First-principles data

α-quartz SiO$_{2}$(0001) at a coverage of 9.7 F nm⁻², etch step (*O)2SiF2 + HF(g) + H2O(g) → (*O)SiF3 + *OH + H2O(g) (HF breaking the Si-O back bond, with H2O as the proton's relay), in-plane cell area of 1.44 nm² | r2SCAN+rVV10 (remark: not checked against measurements; a better way to the gas may need less; a state may be no true minimum) | energy required to desorb the volatile reaction product 0.67 eV
CH$_{2}$NH$_{2}$ adsorbed on the Al/Cu-terminated (001) surface of η2-CuAl, indexed with b < c < a | RPBE//rev-vdW-DF2 (remark: the same calculation in rev-vdW-DF2 missed its lab check) | formation energy E$_{f}$ with respect to gaseous CH$_{4}$, NH$_{3}$ and H$_{2}$ 0.53 eV